compound	space group	system	method	remark	result
Cu9Zn2Ge	P4/mmm, no. 123	-	GGA-PBEsol	-	calculated VBM–CBM gap 0.0 eV
Fe2Cr3O8	R3m	-	HSE03	doubtful: the run may have ended in a false, metastable or unconverged electronic or spin state	largest single-site spin moment (m_max) 4.078 Bohr magnetons
KBaBi	F-43m, no. 216	-	GGA-PBEsol	doubtful	total (electronic + ionic) dielectric constant 10
Zr2TiGe	Cmcm	-	r²SCAN	-	electronic DOS in a window of about ±0.2 eV centered on the Fermi energy 0.784 states/eV per atom
Cu2Co2Al7	C2/m, no. 12	-	GGA-PBEsol	-	heat of formation -0.3 eV atom⁻¹
C12H8AuN5O3	C2, no. 5	(001)-plane biaxial strain: +1.5%	r²SCAN+D3(BJ)	doubtful	electron band mass 3.65 mₑ
Hf2MnRh	P4/mmm, no. 123	-	PET-OMat-S (machine-learned potential)	without LO-TO splitting	maximum zone-center phonon frequency (no LO-TO splitting) 233 1/cm
ordered La2S0.5Se2.5	Immm, no. 71	-	r²SCAN	-	density 5.174 g/cm3; average distance from each atom to its closest neighbor 2.969 angstrom; lattice parameter a 4.360 angstrom; lattice parameter b 8.118 angstrom; c-axis lattice parameter 17.82 angstrom; mean La-site bond distance (CN = 6) 3.003 angstrom
OsPt4Ni3	I4/mmm, no. 139	-	MACE-MPA-0 (machine-learned potential)	-	G_H 97.70 GPa; Young's modulus (Voigt–Reuss–Hill average) 259.1 GPa; C11 352.2 GPa; C12 207.6 GPa; C13 201.8 GPa; C33 311.2 GPa
YSi2	Cmcm, no. 63	-	LDA	doubtful: it includes the strain energy of another functional's geometry	heat of formation -0.6 eV atom⁻¹
Co5PdAl6	Cmmm, no. 65	ε = +1.5% along [010], all other strain components zero	r²SCAN	-	magnetic moment per atom 0.2 Bohr magnetons per atom
Ba10N4SeS3	P1, no. 1	-	HSE12s+SOC	-	calculated VBM–CBM gap 1.5 eV